First-principles data

PBEsol run on T-La2CuO4 (space group I4/mmm) finished: lattice constant a = 3.771 Å, lattice constant c = 13.05 Å, density = 7.257 g/cm³, mean distance to the nearest neighbour = 2.127 Å; vs lab value: a = 3.814, c = 13.15 Å (tetragonal, tetragonal approximation of orthorhombic structure); La2CuO4 (Cmce): density = 7.03 g/cm³ (single crystal, annealed in N2)
PBE run on ordered Cd₀.₅Zn₀.₅S (space group P3m1) finished: lattice constant a = 4.008 Å, lattice constant c = 6.630 Å, density = 4.355 g/cm³, mean distance to the nearest neighbour = 2.412 Å, shortest distance from S to its first shell of neighbours = 2.351 Å, longest distance from S to its first shell of neighbours = 2.558 Å